Computed values

(0001) face of beta-Si<sub>3</sub>N<sub>4</sub> bearing 6.0 NH<sub>2</sub> and 6.0 NH species per square nanometre, N atom (in a molecule with no bond to the surface; bonded to 2 C and Hf; accepting an H bond from N; one of 4 alike) of intact adsorbed Hf(NMe2)4, θ = 0.67 nm⁻² / PBEsol ΔSCF on r²SCAN+rVV10 geometries (remark: its lab check passed, but had no case like this) / BE(N 1s) relative to E<sub>vac</sub> of the surface prior to adsorption (single-line experimental calibration): 402.41 eV / N 1s binding energy shift relative to the substrate peak: 1.86 eV
a-HfO<sub>2</sub> with F coverage of 6.7 nm⁻², N atom (bonded to 3 Si, and to Hf of the surface) of intact adsorbed trisilylamine, θ = 0.84 nm⁻² / PBEsol ΔSCF on r²SCAN+rVV10 geometries (remark: its lab check passed, but had no case like this; one small patch, and a learned potential made the glass; the surface is metastable, as it has a lower form) / BE(N 1s) relative to E<sub>vac</sub> of the surface prior to adsorption (single-line experimental calibration): 404.54 eV
α-cristobalite SiO<sub>2</sub>(101) slab with single (Q3) silanols at a coverage of 4.9 nm⁻², N atom (in C6H18N3V; bonded to 2 C and V; one of 3 alike) of the adsorbed product of the step O-H* + V(NMe2)4 → O-V(NMe2)3* + HNMe2, θ = 0.61 nm⁻² / HSE06 ΔSCF on r²SCAN+rVV10 geometries (remark: its lab check passed, but had no case like this; the product may have lower forms) / BE(N 1s) relative to E<sub>vac</sub> of the surface prior to adsorption (single-line experimental calibration): 403.58 eV